First-principles data

K3HgInTeS3(011) surface (space group P2_1/c)
functional: r2SCAN
surface energy σ: 0.2 J/m^2

TlAg2AlS4(101) surface (space group I-4)
functional: r2SCAN+rVV10
surface energy σ: 0.5 J/m^2

Zr5PbB8Bi(0001) surface (space group P3m1)
functional: r2SCAN+rVV10
surface energy σ: 0.2 J/m^2

orthorhombic silicon(IV) sulfide(310) surface
functional: r2SCAN
surface energy σ: 0.0 J/m^2

Na2Sr4(O2)5(001) surface (space group P-1)
functional: r2SCAN
surface energy σ: 0.4 J/m^2

Zr6Ni7Sn6(131) surface (space group C222)
functional: r2SCAN
surface energy σ: 1.8 J/m^2

AsTe5(150) surface (space group Cmmm)
functional: r2SCAN+rVV10
surface energy σ: 0.3 J/m^2

MgSnSe2(001) surface (space group Pnma)
functional: r2SCAN+rVV10
surface energy σ: 0.3 J/m^2